Calculated properties

adsorbed NH<sub>2</sub>NH on Ru(0001) with preadsorbed Cl at 6.9 atoms/nm², periodic surface cell of 1.02 square nanometres by rev-vdW-DF2 → net Bader charge on the adsorbate -0.15 e, work function change on adsorption -0.27 eV, highest harmonic wavenumber of the adsorbate 3325 cm-1
Me2AlCl on H-terminated Ge(110) (one H per top-layer Ge atom), intact molecule, surface coverage 0.74 nm^-2 by r2SCAN+rVV10 → net Bader charge on the adsorbate -0.01 e, vacuum level shift on adsorption 0.39 eV
CNH2 adsorbed on Al-terminated RuAl(100) by rev-vdW-DF2 → net Bader charge on the adsorbate -1.82 e, work function change on adsorption (one adsorbate per 1.07 nm²) -0.16 eV, highest harmonic wavenumber of the adsorbate 3364 cm-1
MoO2Cl2 adsorbed on fluorinated monoclinic HfO2(001), with 7.6 bridging F per nm², coverage 0.95 per nm², intact by r2SCAN+rVV10 (remark: partly dissociated, with a bond stretched by over 18%; one of several forms of this termination; the surface is metastable, as it has a lower form) → net Bader charge on the adsorbate -0.09 e, vacuum level shift on adsorption 0.27 eV
SiH3(NMe2) adsorbed on Mo(110), with half a layer of O in threefold hollows (2×1), intact molecule, surface coverage 0.89 nm^-2 by r2SCAN+rVV10 (remark: at best metastable, as a reacted form is lower in r2SCAN+rVV10) → net Bader charge on the adsorbate 0.12 e, work function change on adsorption -0.84 eV
Hf(OEt)4 adsorbed on amorphous Al2O3 with 7.2 OH per nm², intact molecule, surface coverage 0.45 nm^-2 by r2SCAN+rVV10 (remark: one small patch, and a learned potential made the glass; the surface is metastable, as it has a lower form; a bond of the surface opens) → net Bader charge on the adsorbate -0.12 e, vacuum level shift on adsorption 0.02 eV
atomic Mo adsorbed on Mo/Si-terminated tetragonal MoSi2(110) by rev-vdW-DF2 → net Bader charge on the adsorbate -0.10 e, work function change on adsorption (one adsorbate per 1.25 nm²) -0.31 eV, highest harmonic wavenumber of the adsorbate 237 cm-1
N,N'-dimethyl-2,4-pentanediimine (enamine) adsorbed on α-cristobalite SiO2(101) with 4.9 single silanols per nm², coverage 0.61 per nm², intact by r2SCAN+rVV10 (remark: at best metastable, as a reacted form is lower in r2SCAN+rVV10) → net Bader charge on the adsorbate 0.13 e, vacuum level shift on adsorption -0.74 eV
SiCl2F adsorbed on Si-terminated C54-TiSi2(111) by rev-vdW-DF2 → net Bader charge on the adsorbate -0.51 e, work function change on adsorption (one adsorbate per 1.36 nm²) 0.67 eV, highest harmonic wavenumber of the adsorbate 787 cm-1
dicobalt hexacarbonyl tert-butylacetylene adsorbed on Si(100)-(2×1), with one OH and one H on each dimer, and every OH on the same side of the row, intact molecule, surface coverage 0.42 nm^-2 by r2SCAN+rVV10 → net Bader charge on the adsorbate -0.01 e, vacuum level shift on adsorption 0.08 eV
MeCHO adsorbed on bare RuO2(110), coverage 0.85 per nm², intact by r2SCAN+rVV10 (remark: the slab's magnetism is unchecked; the slab's magnetism is probably much exaggerated) → net Bader charge on the adsorbate 0.15 e, work function change on adsorption -0.28 eV, magnitude of the adsorbate's Hirshfeld spin moment 0.25 μB
ZnEt2 adsorbed on hydroxylated anatase TiO2(001), with 4.7 terminal OH per nm², intact molecule, surface coverage 0.78 nm^-2 by r2SCAN+rVV10 (remark: the real surface's reconstruction is left out) → net Bader charge on the adsorbate 0.02 e, vacuum level shift on adsorption 0.27 eV